First-principles data

r2SCAN+D3(BJ) predicts that In3 K1 P4 Sr1 (P4̄3m, cubic) has an electron effective mass of 0.10 m0.